Simulation summary

Cl substituting for Al at the Σ5 (210)[001] symmetric tilt grain boundary in NiAl with the CsCl structure, segregation site: most compressed Al, boundary area per solute atom = 0.73 nm² by r2SCAN meta-GGA (remark: not checked against measurements) => ΔE_seg from a substitutional site in bulk NiAl (negative = attractive) -0.30 eV